DFT results

1. hexagonal Al4GeC4 in P6_3mc: HSE06 calculated E_g (direct) 2.42 eV, calculated electronic band gap E_g with SOC included 1.61 eV